Simulation summary

TM gives neutral Oᵢ in chalcopyrite ZnGeN₂ (vs. pure elements, 32 atoms/cell) (remark: doubtful: it includes the strain energy of another functional's geometry) an E_form of 1.7 eV.
PBEsol gives a (010)-oriented surface of monoclinic CsAgS₃ (cesium silver sulfide) [C2/c, #15] (film 12.9 angstroms in thickness) an ionization potential (IP) of 4.9 eV.